[PBE] CaMg₂Sb₂, (0001)-oriented slab, roughly 8 Å in thickness, outermost Mg sites occupied by Pb: EA = 3.2 eV
[PBEsol+D3] MgZn₅O₆ in P31m, trigonal, (101̄0) slab, thickness t = 9.7 Å: EA = 4.3 eV
[PBE] Li₂ScInO₄ in I4̄m2, tetragonal, (100) slab, thickness t = 4.2 Å: EA = 2.8 eV
[PBE] LiMgH3 in R3c, (11-20) surface, 7.4 Å film: EA = 2.4 eV
[PBE+D3(BJ)] Cd₂SbPS₆ in Cm, monoclinic, isolated sheet, 1L (remark: doubtful): EA = 4.6 eV
[PBE] GeSiCSn in P3m1, (11-20) surface, 7.4 Å film: EA = 4.5 eV
[HSE06@PBE] wurtzite MgTe in P63mc, (10-10) surface, 7.9 Å film: EA = 3.1 eV
[PBE] LuScO3 in P3m1, (11-20) surface, 5.1 Å film: EA = 1.4 eV
[LDA] Sc₂GaN₃ in I4/mmm, tetragonal, (001) slab, thickness t = 6.6 Å: EA = 3.0 eV
[PBE] ZrSiC₂ in P6₃mc, hexagonal, (112̄0) slab, thickness t = 8.4 Å: EA = 3.0 eV
[r²SCAN+D4] In2NP in Pmc21, (110) surface, 10.0 Å film: EA = 4.5 eV
[PBEsol] Ga3Al2P5 in R3m, (11-20) surface, 7.7 Å film: EA = 4.4 eV
[PBE+D3(BJ)] silicon(IV) sulfide (SiS₂) in P2₁/c, monoclinic, isolated sheet, 1L: EA = 3.2 eV
[PBE] corundum-type diindium trioxide, (0001) slab, thickness t = 4.9 Å: EA = 4.5 eV; vs measured: In2O3 (Ia-3): electron affinity = 4.5 eV
[revPBE+D3(BJ)] diantimony tritelluride (Sb₂Te₃) in Pnma, orthorhombic, isolated sheet, 1L: EA = 3.8 eV
[HSE06] TlI in Fm-3m, (001) surface, 7.1 Å film: EA = 2.4 eV; vs measured: TlI (Cmcm): electron affinity = 3 eV
[r²SCAN+D4] Sr₂CN₂Cl₂ in C2/m, monoclinic, (010) slab, thickness t = 10.6 Å: EA = 1.1 eV
[r²SCAN+D3(BJ)] SnSi₂CGe₂ in Cm, monoclinic, (010) slab, thickness t = 7.4 Å: EA = 4.4 eV
[PBE] CdZnSe₂ in Cm, monoclinic, (010) slab, thickness t = 6.2 Å: EA = 3.8 eV
[r²SCAN+rVV10] InGaAlP₃ in Imm2, orthorhombic, (010) slab, thickness t = 7.9 Å: EA = 4.2 eV
[PBE+D3(BJ)] In2TeSe, sheet (remark: doubtful): EA = 4.1 eV
[PBEsol] rutile zinc(II) fluoride, (110) slab, thickness t = 10.0 Å: EA = 5.0 eV
[vdW-DF2] molybdic anhydride-II, isolated sheet, 1L: EA = 7.1 eV; vs measured: MoO3 (Pnma): electron affinity = 6.4 eV
[PBE+D4] AgHF2 in R-3m, (10-10) surface, 7.8 Å film: EA = 5.5 eV
[LDA] GaTe in R3m, sheet, 2 layers (remark: doubtful): EA = 4.2 eV
[HSE06@PBE] GeSiO4 in C2, (001) surface, 19.0 Å film: EA = 5.0 eV
[HSE06@PBE] In₂SeS in Cm, monoclinic, isolated sheet, 1L (remark: doubtful): EA = 3.5 eV
[PBE] magnesium difluoride (MgF₂), (100)-oriented slab, ~9 Å thick: EA = 3.1 eV
[HSE06@PBE] LiNbS₃ in R3c, rhombohedral, (112̄0) slab, thickness t = 9.5 Å: EA = 4.6 eV
[PBE] Al2GaP2As in Imm2, (010) surface, 11.7 Å film: EA = 4.3 eV
[PBE] rock-salt ScN in Fm-3m, (001) surface, 8.9 Å film: EA = 3.4 eV
[HSE06@PBE] BiSbTe3 in C2/m, sheet, 2 layers: EA = 4.2 eV